Computed values

PET-OMat-S (machine-learned potential) run on Ti2RhSi2 (P4/mbm, no. 127) finished: volume per atom = 14.7 Å^3/atom
MACE-MPA-0 (machine-learned potential) run on CsKCdO2 (C2/m, no. 12) finished: lowest ω_opt(Γ) (< 0 if imaginary) = 35.28 cm^-1
LDA run on MgScCu4 (F-43m, no. 216), uniaxial [111] strain of +1% finished: near-Fermi-level density of states (DOS, window half-width ≈ 0.2 eV) = 0.522 states/eV per atom, elastic strain energy = 0.839 meV/atom, uniaxial stress σ (positive in tension) = 1.833 GPa
TPSSh run on Pb4S2SeTe (Cm, no. 8) finished: calculated direct band gap = 1.602 eV
GGA-PBEsol run on Lu2InSn3O6 (C2/m), -1% biaxial strain in the (010) plane finished: near-Fermi-level density of states (DOS, window half-width ≈ 0.4 eV) = 0.132 states/eV per atom, elastic strain energy = 2.322 meV/atom, average in-plane stress (tensile positive) = -2.301 GPa
PET-MAD-S 1.6 (machine-learned potential) run on InSbV2O8 (P2, no. 3) finished: Hill-averaged shear modulus G_H = 15.77 GPa, E_Hill = 33.25 GPa, polycrystalline Poisson's ratio ν (Hill average) = 0.054, longitudinal acoustic velocity (polycrystalline average) = 3.136 km/s, S-wave velocity of the polycrystalline material = 2.153 km/s, elastic Debye temperature θ_D = 261.7 K
r²SCAN run on BaSrTa4O12 (P2/m) (remark: doubtful: the cell and its end members may not have kept one structure) finished: ΔE_mix vs. Pbam BaTa2O6 and Pbam SrTa2O6 = 3.925 meV/atom
BLYP run on BaLaO2Cl (P4mm) finished: volume per atom = 27.3 Å^3/atom